orthorhombic GeSe, Li_{i}
functional: HSE06
closest lithium–selenium distance, charge state +1: 2.44 Å